gas-phase reaction e + AsFBr → AsF + Br⁺ + 2e
functional: ωB97M-V//ωB97X-D3(BJ)
remark: not checked against measurements
0 K thermochemical threshold energy: 14.38 eV

the reaction N2H4* + I* → NH2NH* + HI* on N/Ti-terminated TiN(100)
functional: harmonic transition-state theory on rev-vdW-DF2
remark: this method missed its lab check on barriers; a lower minimum lies just before the saddle
log10 of the site-normalized forward rate constant in s⁻¹ at unit coverages, 200 °C: -1.5
log10 of the site-normalized forward rate constant in s⁻¹ at unit coverages, 300 °C: 1.2
log10 of the site-normalized forward rate constant in s⁻¹ at unit coverages, 400 °C: 3.1

amorphous In-Ga-Zn oxide (In:Ga:Zn = 2:1:1), In atom (bonded to 5 O and 1 H; to 6 O without the defect; 2.03 Å from the defect) at an O vacancy holding one H (charge -1; as H on metal; the missing O was bonded to 1 In and 2 Ga; nearest metals Ga at 1.8 Å, In at 2.1 Å, Ga at 2.7 Å, In at 3.2 Å and Zn at 3.3 Å)
functional: LAK on r²SCAN geometries
remark: such values missed their lab check, which had only other elements; a learned potential made the glass; it may ionize in a larger cell; metals trap two of the electrons, and in HSE06 such forms are almost never as stable as charge +1; includes a lasting rearrangement of the glass
C_Q (e²qQ/h) of ¹¹⁵In: -280 MHz

dissociative electron capture by gaseous MnO(OH)₂ to form the MnO(OH)⁻ anion and neutral OH
functional: B2GP-PLYP-D3(BJ)//ωB97X-D3(BJ)
remark: not checked against measurements; the double hybrid and the other functionals disagree; spin-contaminated
0 K thermochemical threshold energy: 0.44 eV

diamond cubic Si, substitutional sulfur impurity neighboring a substitutional tin impurity, total spin moment of 1 μB in the +1 charge state and 0 μB in the 0 charge state
functional: DD-r²SCAN + one-dimensional multiphonon theory with HSE06 coupling
remark: from an extrapolated curve; other routes probably dominate; such values missed their lab check badly, and real capture can be far faster
σn (direct multiphonon, 300 K, q = +1): 1.8e-17 cm²

wurtzite BeO, ruthenium incorporated on the beryllium sublattice
functional: DD-RSH-CAM
ZPL position for electron capture by a center of charge +1: 6.69 eV
reorganization energy for electron capture by the q = +1 defect: 1.37 eV
average phonon energy for electron capture in charge state +1: 107 meV
lower bound on the electron–phonon coupling strength (Huang–Rhys S) for electron capture at defect charge +1: 12.9
classical NMP barrier (e⁻ capture, initial charge state +1): 5.15 eV
peak photon energy emitted if electron capture by the +1 charge state is radiative: 5.32 eV

TaAs [I41md], free-standing 1.64 nm diameter [100] nanowire, 42 atoms per repeat, as Ta21As21
functional: PBEsol on rescaled r²SCAN geometries
remark: partly reconstructed from the ideal cut; functionals differ widely on its moments; its moments gain little, and may vanish with more k-points
maximum atomic magnetic moment: 0.00 Bohr magnetons

ruthenium incorporated at one Si lattice site 3.2 Å beneath the Mo₃Si(110) surface (Si-terminated)
functional: RPBE on rescaled rev-vdW-DF2 geometries
remark: the same calculation in rev-vdW-DF2 missed its lab check on pure metals
substitutional energy of Ru at the Si site (μ_Ru and μ_Si from the pure solids): 1.69 eV

bare Ru(0001), isopropoxodimethylaluminium adsorbed on a full inhibitor layer of butanethiol (bound by BuSH → C4H9S* + ½ H2; 5.7 per nm²), less one molecule per cell,, 1.57 nm² cell, gas at 10 Pa
functional: transition-state theory on rev-vdW-DF2//r²SCAN+rVV10
remark: not checked against measurements; with estimated vibrations
log10(equilibrium coverage) of the molecularly adsorbed species at 250 °C, as a fraction of sites and with reactions neglected: -9.5

organosilicate glass (SiCOH) with one methyl group to each Si (modelled as Si22C22O33H66), reaction Si-O + H2 → Si-H + H-O of one molecule with one Si-O bond, at one 1.64 Å bond picked as typical, with the attacked Si bonded to 2 O and 2 C, and the leaving O to 2 Si at an angle of 149° to the bond, before the molecule comes
functional: r²SCAN+rVV10
remark: the glass is a bond-switching model
Bader effective charge of the Si being attacked: 3.04 e
Bader charge of the leaving oxygen: -1.65 e

Rh(acac)3/Rh(111), acac: acetylacetonate
functional: rev-vdW-DF2
remark: this method missed its lab check
Ead (negative = bound): -2.44 eV
ΔE_form (ref. Rh(s), CH₄(g), H₂O(g), H₂(g)): 14.28 eV

4H-SiC [#186], gallium incorporated on the carbon sublattice, polytype 4H, C h-site, defect charge +2, spin 2S = 3, no carrier-phonon scattering, orientational average
functional: HSE06 (partly with r²SCAN force constants) + T-matrix and Boltzmann transport
remark: the same calculation in r2SCAN missed its lab check on dopants that give free carriers; the defect's scattering is probably a little low; leaves out scattering by the defect's spin or reorientation; from a small supercell, whose images affect the defect strongly
phonon thermal conductivity at 300 K and a defect density of 1 × 10¹⁷ cm⁻³: 466 W/(m K)
lattice thermal conductivity (LTC) with 1 × 10^18 defects/cm^3 at T = 300 K: 434 W/(m K)
κph (T = 300 K, n_def = 1 × 10¹⁹ cm⁻³): 338 W/(m K)
phonon thermal conductivity at 300 K and a defect density of 1 × 10²⁰ cm⁻³: 172 W/(m K)

bare β-Si3N4(0001), S atom (in SH; bonded to H, and to Si of the surface; donating an H bond to N) of reacted H2S (split into SH (on Si) and H (on N)), coverage 0.67 per nm²
functional: HSE06 ΔSCF on r²SCAN+rVV10 geometries
remark: its lab check passed, but had no case like this; the surface is metastable, as it has a lower form; other products may be lower
S 2p3/2 binding energy (referenced to the vacuum level of the adsorbate-free surface, calibrated to one measured line): 167.35 eV

amorphous InGaZnO4, mean spectrum of 8 random O atoms, defect-free, quenched sample 8, 1 eV broadening, energy scale calibrated to ZnO's measured peak
functional: r²SCAN with half a core hole
remark: such values missed their lab check; a learned potential made the glass
O K-edge absorption onset at a cross section of 0.25 Mb: 532.07 eV
centre of gravity of the oxygen K-edge X-ray absorption spectrum over 528–548 eV: 539.05 eV
O K-edge absorption peak energy (single peak): 535.8 eV

amorphous In-Ga-Zn oxide (In:Ga:Zn = 3:1:2), O atom (bonded to 1 In, 1 Ga and 1 Zn; 1.64 Å from the defect) at interstitial H (charge +1; as a hydroxyl; nearest metals Ga at 2.4 Å, In at 2.6 Å, In at 2.6 Å, Zn at 2.7 Å and In at 2.8 Å)
functional: HSE06 on r²SCAN geometries
remark: such values missed their lab check; a learned potential made the glass
¹⁷O quadrupole coupling C_Q (eQV_zz/h): 4.42 MHz

wurtzite Al₀.₆₇Sc₀.₃₃N(0001) thin-film capacitor with its top and bottom Ir(110) electrodes shorted together, 8 cation planes thick, ordered alloy with zigzag chains of the rarer cation, fcc Ir strained to fit the film, abrupt single-domain model, at the interface that the polarization points away from
functional: r²SCAN+rVV10
remark: not checked against measurements
N_contacts/A for Al(film)–Ir(electrode): 12.1 per nm²
smallest interatomic separation between film-side Al and electrode-side Ir: 2.78 Å
average length of interfacial contacts between Al atoms of the film and Ir atoms of the electrode: 2.99 Å

alpha-quartz SiO₂ [#154], germanium incorporated on the silicon sublattice neighboring nitrogen incorporated on the oxygen sublattice, charge +1, C1 symmetry, atom: the defect's N, with 1 Si and 1 Ge as neighbours
functional: DFT-r2SCAN
angle at the nitrogen atom between its bonds to Si and Ge: 152 degrees

reaction of the F⁻ anion with the silicon nitride model compound Si(NH₂)₂F-NH₂ to break the Si–N bond under aqueous conditions, with 3 extra explicit water molecules and 1 M etchant, via an associative route
functional: DLPNO-CCSD(T)/CBS//B3LYP-D4 plus ωB97M-V/SMD solvation
remark: this method missed its lab check; the change with temperature is unreliable; ωB97M-V's Si-N barriers are far below those from measured etch rates
per-bond log10 TST rate (rate in s⁻¹) for 1 M etchant at T = 80 °C: -0.8

wurtzite GaN with Zn on 12.5% of the cation sites and W on 4.17% of the cation sites, stress-free, one quasi-random Ga40Zn6W2N48 cell
functional: DFT-PBEsol
remark: not checked against measurements
thickness-extensional coupling factor squared, k_t²: 1.5 %

Mg-substituted wurtzite ZnO (8.33% cation-site substitution), fully relaxed, single Zn₄₄Mg₄O₄₈ SQS
functional: DFT-r2SCAN
remark: not checked against measurements
lattice parameter a: 3.238 Å
lattice constant c: 5.204 Å

WF₆ on a distorted clean cubic TaN(100) surface, undissociated, 0.65 molecules/nm²
functional: r²SCAN+rVV10
remark: a lower magnetic state wasn't used; the thin slab distorts; the surface is metastable, as it has a lower form; a bond of the surface opens
Bader charge on the adsorbate (net, positive for electron loss): -1.92 e
Δφ upon adsorption: 1.35 eV

asymmetric 26.5° grain boundary (7 -12 4)/(-13 -6 2) (Σ19) in L12 Al3Sc
functional: LAK + Landauer transport
remark: the same calculation in r2SCAN missed its lab check on pure metals' clean boundaries; a lower structure may exist; may depend on the cell's size
areal resistance: 1.81 fΩ m²
⟨R⟩ for electrons impinging from the (7 1̄2 4) grain: 50.5 %
⟨R⟩ for electrons impinging from the (1̄3 6̄ 2) grain: 51.2 %
area-normalized Landauer conductance: 0.2804 ×10¹⁵ S/m²

one N atom replacing one O atom in amorphous Ga-Zn oxide (Ga:Zn atomic ratio 2:1), in place of an O atom that had two Ga neighbors at 1.83 and 1.94 Å and one Zn neighbor at 2.09 Å
functional: DFT-HSE06
remark: a learned potential made the glass; not checked against measurements, and a related check on crystals missed; one site in one model; includes a lasting rearrangement of the glass
(−/+) level relative to the valence band maximum: 1.73 eV

surface reaction CH₃N(C)CCHN(CH₂)CH₂(a) → CH₂N(CH₂)CHC(a) + CH₃NC(a) over Ni-terminated Ni₂Si(100) (δ phase, axes b < a < c)
functional: r²SCAN+rVV10//rev-vdW-DF2
remark: the same calculation in rev-vdW-DF2 missed its lab check
barrier height from the adsorbed reactant to the transition state: 1.05 eV